Simulation summary

| Crystal | Space group | System | Method | WF [eV] | lab value |
|---|---|---|---|---|---|
| Ru2Pt | R-3m | (0001) surface | r²SCAN | 5.31 | - |
| Ti₃PtN | No. 221 | (110) facet | r²SCAN | 2.95 | - |
| Zr₃Pt₂CuIn₂Sb | No. 119 | (100) facet | r²SCAN | 3.96 | - |
| La2N3 | Cmcm | (100) surface | r²SCAN | 2.07 | - |
| Ba₂ScGeO₃ | No. 129 | (001) facet | r²SCAN+rVV10 | 1.46 | - |
| ScTa2AlB4 | P63/mmc | (10-16) surface | r²SCAN | 4.19 | - |
| Mo3In | Pm-3n | (210) surface | r²SCAN | 4.30 | - |
| Ti₂Fe₃Zn | No. 164 | (011̄1) facet | r²SCAN | 3.62 | - |
| Ta₂WB₂ | No. 127 | (100) facet | r²SCAN | 4.28 | - |
| Mn₂Ga₉ | No. 14 | (110) facet | r²SCAN | 4.30 | - |
| Zr₂S | No. 62 | (201) facet | r²SCAN+rVV10 | 3.61 | - |
| Hf₂TiGe₂ | No. 127 | (111) facet | r²SCAN | 4.24 | - |
| Mg₂Pd₄InSn | No. 166 | (011̄8) facet | r²SCAN | 4.31 | - |
| TiSi₂ | No. 141 | (112) facet | r²SCAN | 4.32 | TiSi2 (Fddd): work function 3.95 eV |
| NiZn3 | I4/mmm | (213) surface, no spin | r²SCAN | 4.44 | - |
| Hf₃C₂As₂ | No. 166 | (0001) facet | GGA-PBEsol | 5.55 | - |
| Mg₂NiPt | No. 225 | (221) facet | r²SCAN | 3.90 | - |
| Ti₅N₂ | No. 15 | (510) facet | r²SCAN | 4.12 | - |
| Ta₃C | No. 194 | (101̄2) facet | r²SCAN | 4.12 | - |
| Lu5Se6S2 | P4332 | (110) surface | r²SCAN+rVV10 | 5.44 | - |
| LiCuAl2 | Fm-3m | (210) surface | r²SCAN | 3.51 | - |
| ZrGa₂ | No. 194 | (101̄2) facet | r²SCAN | 3.71 | - |
| HfNi | No. 51 | (111) facet, no spin | r²SCAN | 3.92 | - |
| CaCoSi₂ | No. 63 | (131) facet, no spin | r²SCAN | 3.88 | - |